Calculated properties

## Si3Ge3Sn2 [Pc], 2 + 2 superlattice
DFT (r2SCAN) results
avg. distance from Ge to its 4 NNs: 2.533 Å
avg. distance from Si to its 4 NNs: 2.471 Å